1. the aqueous cleavage of the Si-O bond of SiF-O at a corner of the cube Si8O12, whose other corners bear H (a cluster model of SiO2) by H3PO4, 3 further explicit waters, etchant at 1 mol/L, associative path: r²SCAN-D4/SMD//B3LYP-D4 (remark: this method missed its lab check) Gibbs free energy of the intermediate (adduct) relative to the separated reactants at 25 °C 49.0 kJ mol⁻¹, ΔG_TS2 (Si-O breaking + 2 H transfers, T = 25 °C, relative to the free reactants) 60.3 kJ mol⁻¹
2. the aqueous cleavage of the Si-F bond of Si(SiH3)3-F (a cluster model of silicon after a halogen's etch) by water, 6 further explicit waters, in pure water, associative path: ωB97M-V/C-PCM//B3LYP-D4 (remark: this method missed its lab check) Gibbs free energy of the intermediate (adduct) relative to the separated reactants at 25 °C 67.4 kJ mol⁻¹
3. wet-etch step in which HCl in water breaks the Y-O bond of the Y2O3 cluster model YCl2(H2O)-OY(OH)2(H2O), route starting with metal binding of the new group, in 1 M pre-associated etchant with 3 extra explicit solvent waters: ωB97M-V/C-PCM//B3LYP-D4 (remark: this method missed its lab check; includes the metal's uptake of water; the metal may hold too few waters; forms with a further bridge, which can be much lower, were left out) Gibbs energy with respect to the infinitely separated reactants of the intermediate with the bond intact and a new group other than water coordinated to the metal at 25 °C -214.1 kJ mol⁻¹, relative free energy of TS2 at 25 °C (Y-O cleavage, separated reactants taken as zero) -172.2 kJ mol⁻¹, relative free energy of the product complex (PC) at 25 °C, with the sum of the isolated reactants set to zero -166.9 kJ mol⁻¹
4. aqueous oxidation of the Si-Si bond of SiH2(NH2)-SiH3 (a cluster model of silicon-rich nitride) by peracetic acid, reactants plus 3 explicit H2O, etchant conc. 1 M, multistep oxidative route: PBE0-D3(BJ)/SMD//B3LYP-D4 (remark: this method missed its lab check) Gibbs free energy of the intermediate (adduct) relative to the separated reactants at 25 °C -15.4 kJ mol⁻¹, relative free energy of TS2 with respect to the isolated reactants (2 Si-O bonds formed, Si-Si and O-O bonds broken, at 25 °C) 14.3 kJ mol⁻¹, relative free energy of the product complex (PC) at 25 °C, with the sum of the isolated reactants set to zero -528.6 kJ mol⁻¹
5. In-O bond cleavage of the In(OH)2(H2O)-OGa(OH)2(H2O) cluster for an oxide of In, Ga, Zn or Sn such as IGZO or ITO, by H3PO4 in aqueous solution, 1 M etchant, 3 more waters treated explicitly, bond from the metal to the incoming group forms first: LC-ωPBE-D3(BJ)/SMD//B3LYP-D4 (remark: this method missed its lab check; includes the metal's uptake of water; the metal may hold too few waters; forms with a further bridge, which can be much lower, were left out) Gibbs energy with respect to the infinitely separated reactants of the intermediate with the bond intact and a new group other than water coordinated to the metal at 25 °C -102.5 kJ mol⁻¹, relative free energy of TS2 at 25 °C (In-O cleavage, separated reactants taken as zero) -57.2 kJ mol⁻¹, relative free energy of the product complex (PC) at 25 °C, with the sum of the isolated reactants set to zero -93.1 kJ mol⁻¹